First-principles data

gamma-Mg2GeO4, at 5 GPa
functional: HSE06
calculated minimum direct band gap: 5.502 eV
harmonic mean of the directional hole effective masses: 0.928 m_e
measured: Mg2GeO4 (spinel, Fd-3m): optical gap = 5.1 eV (film, spectroscopic ellipsometry)

ZrWN2 in P-6
functional: PBEsol
mean atomic volume: 11.5 Å³/atom

MgZnMo2P4 in P-3m1
functional: r²SCAN
DOS within ~0.2 eV of EF: 0.157 states/eV per atom

CsSrBi in P4/nmm, at 2 GPa
functional: PBEsol+D3(BJ)
calculated minimum direct band gap: 1.062 eV

PbHSeBr in P6_3mc
functional: r²SCAN
polycrystalline shear modulus in the Voigt-Reuss-Hill approximation: 3.85 GPa
E_VRH: 10.66 GPa
second-order elastic constant C11: 27.31 GPa
second-order elastic constant C12: 25.18 GPa
second-order elastic constant C13: 4.85 GPa

TiMo3 in Fm-3m, at 5 GPa
functional: optB88-vdW
mean atomic volume: 15.5 Å³/atom

Sr2Al2Te5 in P-3m1
functional: rev-vdW-DF2
E_f: -0.93 eV per atom

Hg3STe2 in C2, C2 order with 48% unlike pairs
functional: PBEsol+D3(BJ)
remark: doubtful: it relaxed to a cell whose proportions differ from the given one's by over 8%
configurational energy relative to the ordered C2 structure containing 38% unlike pairs: 9.340 meV atom⁻¹

Bi2RuFeO6 in P4/mmm, at 10 GPa
functional: PBEsol
DOS within ~0.2 eV of EF: 0.507 states/eV per atom
spin polarization near the Fermi level: -41.00 %
max. atomic spin moment ms: 3.116 μB

SnSiO4 in F-43m
functional: SevenNet-l3i5 (machine-learned potential)
E_f: -1.98 eV per atom

TiSnPt2S8 in C2/m, +0.8% uniaxial strain along [001]
functional: PBEsol
strain energy per atom: 0.235 meV atom⁻¹
σ_uniaxial (tensile > 0): 0.540 GPa

Co2Ag2Rh3 in Cm
functional: HSEsol
remark: doubtful: the cell isn't fully relaxed
calculated Eg: 0.00 eV

Hf5RhRu4 in P4/mmm
functional: MACE-MPA-0 (machine-learned potential)
remark: without LO-TO splitting
highest optical phonon frequency at Γ: 200 cm⁻¹

Zr2Si in Pnma, +2.4% biaxial strain in the (001) plane
functional: r²SCAN
DOS within ~0.4 eV of EF: 0.807 states/eV per atom
strain energy per atom: 12.58 meV atom⁻¹
mean in-plane stress (negative in compression): 4.310 GPa

In2AlGa3Se6 in P1, P1 order
functional: rev-vdW-DF2
mean atomic volume: 26.5 Å³/atom

Sn3Si2 in R-3m, -1% biaxial strain in the (0001) plane
functional: r²SCAN
unit-cell parameter a: 4.284 Å
c-axis length: 53.36 Å
mass density: 4.843 g/cm³
mean nearest-neighbor separation: 2.551 Å
d_min(Si–first shell): 2.348 Å
d_max from Si to its first coordination shell: 2.617 Å

Ni2Cu2InBi in P-6m2
functional: PBEsol
E_f: 0.10 eV per atom

MnFeCo2Ge2 in Pmc21
functional: r²SCAN
remark: doubtful: it includes the strain energy of another functional's geometry
E_f: -0.10 eV per atom

Rb2ZnPo2 in Ibam
functional: optB88-vdW
calculated minimum direct band gap: 1.257 eV

BAl2P2As in P3m1
functional: PBEsol
mean atomic volume: 18.2 Å³/atom

CaMgZn2Se4 in Amm2
functional: HSE06
unit-cell parameter a: 4.214 Å
b: 10.01 Å
c-axis length: 10.66 Å
mass density: 3.773 g/cm³
mean nearest-neighbor separation: 2.525 Å

Sc2AsTe in R-3m, +3% uniaxial strain along [11-20]
functional: BEEF-vdW
DOS within ~0.2 eV of EF: 0.540 states/eV per atom
average vF: 4.023 10⁵ m/s
strain energy per atom: 6.298 meV atom⁻¹
σ_uniaxial (tensile > 0): 2.845 GPa

CsK2AsO4 in I-42m
functional: MACE-MPA-0 (machine-learned potential)
mean atomic volume: 21.4 Å³/atom

MgMn3SSe3 in P3m1
functional: PBEsol
K0: 53 GPa

Hf2Co7 in C2/m
functional: HSE06
remark: doubtful: it relaxed to a cell whose proportions differ from the given one's by over 8%
mean atomic volume: 13.9 Å³/atom

Au3AgSn4 in R3
functional: PBEsol
DOS within ~0.2 eV of EF: 0.441 states/eV per atom

SnW2O8 in P-3m1
functional: LDA+U
calculated minimum direct band gap: 3.928 eV

Cu4CdAl in C2/m
functional: PBEsol
remark: without LO-TO splitting
highest optical phonon frequency at Γ: 297 cm⁻¹

Mn8Ge in I4/mmm
functional: PET-OMat-S (machine-learned potential)
mean atomic volume: 11.2 Å³/atom

Cr2TaWN4 in P3
functional: r²SCAN
remark: doubtful: it includes the strain energy of another functional's geometry
E_f: -0.53 eV per atom

cubic BaFeO3, +2.4% uniaxial strain along [111], other dimensions held
functional: optPBE-vdW
calculated Eg: 0.00 eV

cubic SrSnO3
functional: r²SCAN
average electron effective mass: 0.23 m_e